Calculated properties

Within DFT-HSE06, B(Si)–P(Si) in zircon-type HfSiO₄ (charge +1, spin 1/2, about Cs symmetry, nucleus: O with 1 B at 1.62 Å and 2 Hf at 2.32 to 2.36 Å, with the most spin) is found to have an isotropic part of the ¹⁷O hyperfine tensor of -54.3 MHz, an anisotropic ¹⁷O hyperfine coupling constant b (A∥ = a + 2b) of -129 MHz, a ¹⁷O C_Q of -13.5 MHz, a η_Q of 0.46, a Voronoi atomic spin population ρ of 0.864 electrons and a s contribution to the site's PAW-sphere spin magnetisation of 0.013 electrons.

Rhᵢ in m-HfO₂ (charge 0, spin 1/2, about C1 symmetry, nucleus: O with 3 Hf at 2.09 to 2.15 Å and 1 Rh at 2.17 Å, 2.17 Å from the atom with the most spin) was studied in PBEsol on HSE06 geometries (remark: this charge is never the stable one), where its isotropic part of the ¹⁷O hyperfine tensor equals -27.8 MHz, its anisotropic ¹⁷O hyperfine coupling constant b (A∥ = a + 2b) equals -9.66 MHz, its ¹⁷O C_Q equals -2.86 MHz and its Voronoi atomic spin population ρ equals 0.062 electrons.